α-cristobalite SiO<sub>2</sub>(101) surface with 4.9 single silanol groups per nm², band of the bend of OH bonded to Si (mixed with the Si-O stretch of OH bonded to Si; motion of the slab's own bonds; one mode per cell) at the reacting site before the step O-H* + Si(nPr)Cl3 → O-SiCl3* + C3H8, lateral cell size 1.6 nm² | PBEsol (remark: not checked against measurements; rough, from few k-points) | infrared intensity per cell, sum of the two in-plane polarizations 110 km/mol
the reaction cyclo[CCHCHCHCHCH]* + O* → cyclo[CCCHCHCHCH]* + OH* on Ir(100) | harmonic transition-state theory on optB88-vdW//rev-vdW-DF2 (remark: the same calculation in rev-vdW-DF2 missed its lab check on barriers; the barrier may be too low, as DFT didn't follow the whole path) | log10 of the forward rate coefficient in s⁻¹ per surface site at 200 °C, for unit coverages of the reactants 5.3 | log10 of the forward rate coefficient in s⁻¹ per surface site at 300 °C, for unit coverages of the reactants 6.6 | log10 of the forward rate coefficient in s⁻¹ per surface site at 400 °C, for unit coverages of the reactants 7.6 | common logarithm of the rate constant of the back reaction in s⁻¹ per site, at 300 °C and unit coverages 3.4
Ru(0001), with a full layer of H in fcc hollows, N atom (bonded to 3 C and Al) of intact adsorbed AlH3(NMe3), coverage 0.99 per nm² | r²SCAN+rVV10 | length of the N–C bond 1.48 Å | length of the N–Al bond 2.12 Å | height along the surface normal, measured from the adsorbate-free slab's topmost heavy atom 3.9 Å
LiF(100) surface, ligand transfer F* + TaCl5 → Cl* + TaFCl4, which hands Cl to a top Li atom (originally bonded to 5 F), lateral cell area of 1.18 nm² | r²SCAN+rVV10 (remark: the saddle may be that of another motion) | interatomic Cl-Li distance in the activated complex (bond made by the reaction) 2.37 Å | interatomic Ta-F distance in the activated complex (bond made by the reaction) 1.89 Å | interatomic Ta-Cl distance in the activated complex (bond cleaved by the reaction) 4.05 Å | F–Li separation at the saddle point (shortest of 5 bonds broken in the reaction) 3.55 Å | length of the longest of 5 scissile F-Li bonds in the transition-state geometry 6.23 Å | ω<sub>imag</sub> at the TS, lower bound on its absolute value 18 cm^-1
(-111) facet of monoclinic HfO<sub>2</sub> with an added HBr loading of 6.9 per nm² on the formerly bare surface, recoil ejection of HBr from the surface, E<sub>recoil</sub> = 0.3131 eV applied to HBr as a whole along the outward surface normal, no covalent bond to the surface, Br outermost, 1.31 nm² surface cell, 0 K, one trajectory | r²SCAN molecular dynamics | greatest atomic displacement in the substrate at the instant the recoiling HBr escapes 0.72 Å
interstitial H in amorphous In-Ga-Zn-O with an In:Ga:Zn atomic ratio of 5:1:3, 168-atom supercell, sample 4 | HISS + transition-state theory with r²SCAN prefactors (remark: a learned potential made the glass; the activation energy is too high, to judge by measurements) | activation energy of the defect's diffusivity at charge +1, 100 to 400 °C 1.04 eV | log10 of the diffusion pre-exponential factor D<sub>0</sub> in cm²/s, charge state +1, 100 to 400 °C -2.9
Al<sub>2</sub>O<sub>3</sub> on gallium-terminated (001) GaAs, O atom (bonded to 1 Al at 1.78 Å and 2 Ga at 1.85 to 2.26 Å; 2.3 Å from the defect's centre; 0.2 Å into the amorphous Al2O3 from the interface) at a Ga dangling bond (backed by two As and one O) (charge -1; 0.2 Å into the GaAs from the interface) in a stack | PBEsol ΔSCF on HSE06 geometries (remark: atoms' shifts narrowly missed their lab check; one small model of the interface; includes a wider rearrangement of the stack) | O 1s CLS vs. the same atom with the defect absent -0.83 eV | O 1s ΔBE, initial-state part (with defect minus without, same atom) -0.71 eV | final-state component of the O 1s CLS vs. the same atom in the defect-free cell -0.12 eV
HCHO* decomposition to HCO* and H* on the (110) face of molybdenum carrying 2.3 acetylacetonate groups per square nanometer, 1.75 nm² cell, acac: acetylacetonate | r²SCAN+rVV10//rev-vdW-DF2 (remark: the same calculation in rev-vdW-DF2 missed its lab check on clean surfaces' barriers; the layer rearranges into a higher form than its reference, and a lower one may exist; the layer has a lower arrangement that the search missed) | transition-state energy relative to the separately adsorbed products 0.86 eV
homoepitaxial Al adatom on Al(111) under 3% biaxial tensile strain | r²SCAN+rVV10 (remark: this method missed its lab check on metal adatoms) | atomic adsorption energy with respect to the isolated atom (negative means binding) -3.055 eV
amorphous In-Ga-Zn-O (In:Ga:Zn = 3:2:1), O atom (bonded to 2 In and 1 Ga; 3.78 Å from the defect) at an O vacancy (charge 0; the missing O was bonded to 2 In, 1 Ga and 1 Zn; nearest metals In at 1.7 Å, Ga at 1.8 Å, Zn at 2.2 Å, In at 2.4 Å and In at 3.4 Å) | r2SCAN (remark: not checked against measurements; a learned potential made the glass; with the core hole its sign may differ) | initial-state oxygen 1s core-electron binding energy minus its mean value in the film without defects -0.08 eV | initial-state O 1s core-level shift (CLS) from the same atom's binding energy in the pristine structure -0.04 eV
4H-silicon carbide, Ga<sub>Si</sub>–O<sub>C</sub> center, 4H polytype, charge 0, spin 1/2, on the hexagonal site of Si and the quasi-cubic site of C, about C1 symmetry, nucleus: Si with 4 C at 1.88 to 1.89 Å, 2.9 Å from the atom with the most spin | DD-PBE0 on HSE06 geometries (remark: the isotropic part lacks core polarization) | Si-29 contact hyperfine constant -30.5 MHz | axial component b of the ²⁹Si hyperfine tensor (A∥ = a + 2b) -1.17 MHz
titanium disilicide in Fddd, free-standing (111) nanofilm (thickness 1.24 nm), a < b < c setting, 20 atomic layers, Si-terminated on both faces with the cut 0.28 Å above the next Si layer, ordered H adlayer of 4.4 atoms/nm² on the top face, 300 K, current along [1-10] | PBEsol on rescaled r²SCAN geometries (remark: not checked against measurements) | ballistic conductance per unit width for a Fermi level shift of -0.2 eV 6.57 G₀/nm | ballistic conductance per unit width for a Fermi level shift of -0.1 eV 6.06 G₀/nm | ballistic conductance per unit width for a Fermi level shift of +0.1 eV 5.10 G₀/nm | ballistic conductance per unit width for a Fermi level shift of +0.2 eV 4.73 G₀/nm
Rh(acac)(cod) adsorbed on Rh(211), acac: acetylacetonate, cod: 1,5-cyclooctadiene | optB88-vdW//rev-vdW-DF2 (remark: the same calculation in rev-vdW-DF2 missed its lab check on binding energies) | ΔG<sub>ads</sub> (harmonic approximation, 200 °C, 10 Pa) -2.06 eV | ΔG<sub>ads</sub> (harmonic approximation, 300 °C, 10 Pa) -1.75 eV | ΔG<sub>ads</sub> (harmonic approximation, 400 °C, 10 Pa) -1.44 eV
reaction AlH(CH3)2* → Al(CH3)2* + H* on Al-terminated γ-TiAl(110) precovered with 17.5 F per nm², simulation cell of 1.37 nm² in the surface plane | harmonic transition-state theory on rev-vdW-DF2 (remark: this method missed its lab check on clean surfaces' barriers; the surface itself rearranges; the layer has a lower arrangement that the search missed; the barrier may be too high, as the path starts above the reactants' lowest state; the layer rearranges into a higher form than its reference, and a lower one may exist; the search may have missed a lower arrangement of the layer; may include a further rebuilding of the surface) | common logarithm of the rate constant of the back reaction in s⁻¹ per site, at 300 °C and unit coverages -3.9
tantalum disilicide in P6<sub>2</sub>22, H bound to the Si vacancy, H adjacent to 2 Ta and 2 Si, including the cost of creating the Si vacancy, relative to gas-phase H<sub>2</sub> and pure silicon | PBEsol on rescaled r²SCAN geometries (remark: not checked against measurements) | solution energy E<sub>sol</sub> excluding zero-point energy 2.13 eV | energy of dissolution (r2SCAN ZPVE included) 2.17 eV
wurtzite polymorph of Zn<sub>0.67</sub>Mg<sub>0.33</sub>O with S substituting for 4.17 of every 100 anions, stress-free, single Zn<sub>32</sub>Mg<sub>16</sub>O<sub>46</sub>S<sub>2</sub> special quasirandom structure, collective polarization reversal through the hexagonal-BN-like intermediate | HSE06 on r²SCAN+rVV10 geometries (remark: not checked against measurements) | energy barrier to polarisation reversal, ΔE<sub>b</sub> 89.9 meV per formula unit